Computed values

| crystal | space group | method | result |
|---|---|---|---|
| CsBr₂F | Amm2 | r²SCAN+rVV10 | D_calc 3.73 g cm⁻³; cohesive energy (E_coh) 2.64 eV atom⁻¹ |
| YZrPt₄ | Amm2 | r²SCAN | D_calc 15.03 g cm⁻³; energy relative to competing phases 109 meV per atom; cohesive energy (E_coh) 6.51 eV atom⁻¹; Fermi-level density of states 0.33 per eV per atom |